Computed values

[r²SCAN+rVV10] a-GeO2, reaction Ge-O + CH3OH → Ge-OCH3 + H-O of one molecule with one Ge-O bond, at one 1.76 Å bond picked as typical, with the attacked Ge bonded to 4 O, and the leaving O to 2 Ge at an angle of 116° to the bond (remark: this method missed its lab check on reaction energies; a learned potential made the glass): free energy of reaction (each gas at 1 bar, 25 °C) = 0.79 eV, free energy of reaction (each gas at 1 bar, 400 °C) = 1.47 eV, free energy of reaction (each gas at 1 bar, 900 °C) = 2.32 eV
[r²SCAN+rVV10] a-HfO2, reaction Hf-O + H2S → Hf-SH + H-O of one molecule with one Hf-O bond, at one 2.08 Å bond picked for a low transition state and for a low product, with the attacked Hf bonded to 6 O, and the leaving O to 3 Hf at angles of 106° and 147° to the bond (remark: this method missed its lab check on reaction energies; a learned potential made the glass; other bonds change too; the search is unsure in glasses with a metal; the attacked bond doesn't fully break): free energy of reaction (each gas at 1 bar, 25 °C) = 0.71 eV, free energy of reaction (each gas at 1 bar, 400 °C) = 1.39 eV, free energy of reaction (each gas at 1 bar, 900 °C) = 2.25 eV
[r²SCAN+rVV10] hydrogenated amorphous silicon, with 10% H (modelled as H12Si108), reaction Si-H + HBr → Si-Br + H2 of one molecule with one Si-H bond, at one 1.49 Å bond picked for a low transition state, with the attacked Si bonded to H at 1.49, Si at 2.37, Si at 2.42 and Si at 2.48 Å, and the leaving H to 1 Si (remark: this method missed its lab check on reaction energies; a learned potential made the glass; some cells of the glass have a lower form): free energy of reaction (each gas at 1 bar, with the by-product removed to the gas, 25 °C) = -0.84 eV, free energy of reaction (each gas at 1 bar, with the by-product removed to the gas, 400 °C) = -0.75 eV, free energy of reaction (each gas at 1 bar, with the by-product removed to the gas, 900 °C) = -0.65 eV
[r²SCAN+rVV10] a-GeSe2, reaction Ge-Se + H2S → Ge-SH + H-Se of one molecule with one Ge-Se bond, at one 2.44 Å bond picked for a low transition state, with the attacked Ge bonded to 2 Se, and the leaving Se to 2 Ge at an angle of 94° to the bond (remark: this method missed its lab check on reaction energies; a learned potential made the glass; the attacked bond doesn't fully break): free energy of reaction (each gas at 1 bar, 25 °C) = 0.71 eV, free energy of reaction (each gas at 1 bar, 400 °C) = 1.29 eV, free energy of reaction (each gas at 1 bar, 900 °C) = 1.99 eV
[r²SCAN+rVV10] amorphous GeS2, reaction Ge-S + HBr → Ge-Br + H-S of one molecule with one Ge-S bond, at one 2.14 Å bond picked for a low product, with the attacked Ge bonded to 3 S, and the leaving S to 2 Ge at an angle of 104° to the bond (remark: this method missed its lab check on reaction energies; a learned potential made the glass; the molecule splits at another bond first; the attacked bond doesn't fully break): free energy of reaction (each gas at 1 bar, 25 °C) = -0.56 eV, free energy of reaction (each gas at 1 bar, 400 °C) = 0.02 eV, free energy of reaction (each gas at 1 bar, 900 °C) = 0.75 eV
[r²SCAN+rVV10] Si32C16O48H32 supercell representing OSG (SiCOH) with one CH2 bridge per three oxygen bridges, reaction Si-C + H2S → Si-SH + H-C of one molecule with one Si-C bond, at one 1.9 Å bond picked for a low product, with the attacked Si bonded to 1 O and 3 C, and the leaving C to 2 H and 2 Si at angles of 108°, 109° and 117° to the bond (remark: this method missed its lab check on reaction energies; the glass is a bond-switching model): free energy of reaction (each gas at 1 bar, 25 °C) = -0.05 eV, free energy of reaction (each gas at 1 bar, 400 °C) = 0.52 eV, free energy of reaction (each gas at 1 bar, 900 °C) = 1.23 eV
[r²SCAN+rVV10] amorphous SiC:H with a hydrogen content of 42 at.% (simulation cell Si40C44H60), reaction Si-CH3 + CH3OH → Si-OCH3 + CH4 of one molecule with one Si-CH3 bond, at one 1.87 Å bond picked for a low transition state, with the attacked Si bonded to 1 H and 3 C, and the leaving C to 3 H and 1 Si at angles of 107°, 112° and 114° to the bond (remark: this method missed its lab check on reaction energies; the glass is a bond-switching model): free energy of reaction (each gas at 1 bar, with the by-product removed to the gas, 25 °C) = -1.14 eV, free energy of reaction (each gas at 1 bar, with the by-product removed to the gas, 400 °C) = -1.05 eV, free energy of reaction (each gas at 1 bar, with the by-product removed to the gas, 900 °C) = -0.92 eV
[r²SCAN+rVV10] amorphous MgAl2O4, reaction Al-O + HF → Al-F + H-O of one molecule with one Al-O bond, at one 1.76 Å bond picked for a low transition state, with the attacked Al bonded to 4 O, and the leaving O to 2 Al and 1 Mg at angles of 109° and 151° to the bond (remark: this method missed its lab check on reaction energies; a learned potential made the glass; other bonds change too; the search is unsure in glasses with a metal; the attacked bond doesn't fully break): free energy of reaction (each gas at 1 bar, 25 °C) = -0.29 eV, free energy of reaction (each gas at 1 bar, 400 °C) = 0.31 eV, free energy of reaction (each gas at 1 bar, 900 °C) = 1.08 eV
[r²SCAN+rVV10] a-Nb2O5, reaction Nb-O + HBr → Nb-Br + H-O of one molecule with one Nb-O bond, at one 2.15 Å bond picked for a low product, with the attacked Nb bonded to 6 O, and the leaving O to 3 Nb at angles of 100° and 103° to the bond (remark: this method missed its lab check on reaction energies; a learned potential made the glass; other bonds change too; the search is unsure in glasses with a metal; the molecule splits at another bond first; the attacked bond doesn't fully break): free energy of reaction (each gas at 1 bar, 25 °C) = -0.19 eV, free energy of reaction (each gas at 1 bar, 400 °C) = 0.42 eV, free energy of reaction (each gas at 1 bar, 900 °C) = 1.21 eV
[r²SCAN+rVV10] amorphous SiOCN with 11% H (modelled as Si40O40N18C10H14), reaction Si-N + CH3OH → Si-OCH3 + H-N of one molecule with one Si-N bond, at one 1.72 Å bond picked as typical, with the attacked Si bonded to 2 O and 2 N, and the leaving N to 3 Si at angles of 122° and 127° to the bond (remark: this method missed its lab check on reaction energies; the glass is a bond-switching model; other bonds change too; the attacked bond doesn't fully break): free energy of reaction (each gas at 1 bar, 25 °C) = 1.67 eV, free energy of reaction (each gas at 1 bar, 400 °C) = 2.44 eV, free energy of reaction (each gas at 1 bar, 900 °C) = 3.43 eV
[r²SCAN+rVV10] a-In2O3, reaction In-O + CH3OH → In-OCH3 + H-O of one molecule with one In-O bond, at one 2.05 Å bond picked as typical, with the attacked In bonded to 6 O, and the leaving O to 3 In at angles of 102° and 130° to the bond (remark: this method missed its lab check on reaction energies; a learned potential made the glass; other bonds change too; the search is unsure in glasses with a metal; the molecule falls apart with no barrier; the attacked bond doesn't fully break; includes a lasting rearrangement of the glass): free energy of reaction (each gas at 1 bar, 25 °C) = 3.72 eV, free energy of reaction (each gas at 1 bar, 400 °C) = 4.49 eV, free energy of reaction (each gas at 1 bar, 900 °C) = 5.48 eV
[r²SCAN+rVV10] a-InGaZnO4, reaction Ga-O + HCl → Ga-Cl + H-O of one molecule with one Ga-O bond, at one 1.87 Å bond picked for a low transition state, with the attacked Ga bonded to 5 O, and the leaving O to 2 Ga and 1 Zn at angles of 115° and 123° to the bond (remark: this method missed its lab check on reaction energies; a learned potential made the glass; other bonds change too; the search is unsure in glasses with a metal; the molecule falls apart with no barrier; the attacked bond doesn't fully break; includes a lasting rearrangement of the glass): free energy of reaction (each gas at 1 bar, 25 °C) = 0.04 eV, free energy of reaction (each gas at 1 bar, 400 °C) = 0.64 eV, free energy of reaction (each gas at 1 bar, 900 °C) = 1.43 eV
[r²SCAN+rVV10] amorphous BN with sp² bonding, reaction B-N + HBr → B-Br + H-N of one molecule with one B-N bond, at one 1.46 Å bond picked as typical, with the attacked B bonded to 3 N, and the leaving N to 3 B at angles of 121° and 129° to the bond (remark: this method missed its lab check on reaction energies; the glass is a bond-switching model; the molecule splits at another bond first; the attacked bond doesn't fully break): free energy of reaction (each gas at 1 bar, 25 °C) = 0.90 eV, free energy of reaction (each gas at 1 bar, 400 °C) = 1.50 eV, free energy of reaction (each gas at 1 bar, 900 °C) = 2.28 eV
[r²SCAN+rVV10] a-TiSi2O6, reaction Si-O + H2O → Si-OH + H-O of one molecule with one Si-O bond, at one 1.61 Å bond picked for a low transition state, with the attacked Si bonded to 4 O, and the leaving O to 1 Si and 2 Ti at angles of 111° and 138° to the bond (remark: this method missed its lab check on reaction energies; a learned potential made the glass; other bonds change too; the search is unsure in glasses with a metal; the attacked bond doesn't fully break; counted from a lower form of the glass): free energy of reaction (each gas at 1 bar, 25 °C) = 0.09 eV, free energy of reaction (each gas at 1 bar, 400 °C) = 0.73 eV, free energy of reaction (each gas at 1 bar, 900 °C) = 1.54 eV
[r²SCAN+rVV10] a-Zn2SiO4, reaction Si-O + HCl → Si-Cl + H-O of one molecule with one Si-O bond, at one 1.65 Å bond picked for a low transition state, with the attacked Si bonded to 4 O, and the leaving O to 1 Si and 3 Zn at angles of 89°, 121° and 123° to the bond (remark: this method missed its lab check on reaction energies; a learned potential made the glass; other bonds change too; the search is unsure in glasses with a metal; the molecule splits at another bond first; the attacked bond doesn't fully break): free energy of reaction (each gas at 1 bar, 25 °C) = 1.29 eV, free energy of reaction (each gas at 1 bar, 400 °C) = 1.89 eV, free energy of reaction (each gas at 1 bar, 900 °C) = 2.68 eV
[r²SCAN+rVV10] amorphous CaMgSi2O6, reaction Si-O + NH3 → Si-NH2 + H-O of one molecule with one Si-O bond, at one 1.68 Å bond picked as typical, with the attacked Si bonded to 4 O, and the leaving O to 2 Si and 1 Mg at angles of 96° and 126° to the bond (remark: this method missed its lab check on reaction energies; a learned potential made the glass; other bonds change too; the search is unsure in glasses with a metal; includes a lasting rearrangement of the glass): free energy of reaction (each gas at 1 bar, 25 °C) = 1.73 eV, free energy of reaction (each gas at 1 bar, 400 °C) = 2.39 eV, free energy of reaction (each gas at 1 bar, 900 °C) = 3.23 eV